Computed values

## O impurity at the bcc-W Σ19(116)[1-10] STGB, most stable interstitial site, one solute atom per 0.62 nm²
r2SCAN results
remark: this method missed its lab check
solute trapping energy relative to an interstitial site in bulk W, negative if trapped: -3.62 eV